Simulation summary

Calculations on a neutral vacant Pb site (site 4 of 4) in monoclinic Pb₇Se₅Te₂ (C2/m) (42-atom host supercell) with HSE06 yield a computed gap between filled and empty levels of 0.000 eV.

Calculations on hexagonal Ti₃Al (P6₃/mmc) with vdW-DF-C09 yield a computed gap between filled and empty levels of 0.000 eV.

With HSE06, we obtain for neutral antisite Mg on the Cu sublattice in stannite-type MgCu₂SnSe₄ (32-atom host supercell) a computed gap between filled and empty levels of 0.000 eV.

With HSE06, we obtain for the neutral Cl self-interstitial in monoclinic VH₄O₂Cl₂ (C2/m) (45-atom host supercell) (remark: not the ground state; doubtful: the k-mesh, or the interpolation on it, may be too coarse) a computed gap between filled and empty levels of 0.068 eV.